Simulation summary

| crystal | space group | theory | result | lab value |
|---|---|---|---|---|
| C8H6O5Zn | C2/c, #15 | r2SCAN+rVV10 | mass density 2.07 g/cm^3 | - |
| ErCo9Si2 | I4_1/amd, #141 | r²SCAN | minimum Co–Co interatomic distance 2.31 angstrom; distance between the nearest cobalt and silicon atoms 2.34 angstrom; distance between the nearest erbium and cobalt atoms 3.03 angstrom | - |
| Sr2Ag2Al3 | C2/m, #12 | r²SCAN | ΔHf -0.3 eV/atom | - |
| Cr4GaC2P | P-6m2, #187 | r²SCAN | ΔHf -0.2 eV/atom | - |
| Sr2Ir3PtSn4 | P-4m2, #115 | r²SCAN | ρλ along the worst axis 45.6 ×10⁻¹⁶ Ω m² | - |
| SrMgPdCu | R3m, #160 | r²SCAN | bulk modulus B0 46 GPa | - |
| monoclinic metaboric acid (HBO2) | - | r2SCAN+rVV10 shifted to the HSE06 gap | n at 589 nm along the indicatrix axis 36° from the crystallographic c axis 1.47; real part of the refractive index for E ∥ b at 589 nm 1.58; index of refraction at 31° to the a-axis for a wavelength of 589 nm 1.61 | refractive index 1.57 (monoclinic, HBO2-II, at 589 nm, middle principal value) |
| La2Pd4InAl | P-3m1, #164 | r²SCAN | distance between the nearest palladium and aluminum atoms 2.69 angstrom; distance between the nearest palladium and indium atoms 2.72 angstrom; distance between the nearest lanthanum and palladium atoms 3.00 angstrom | - |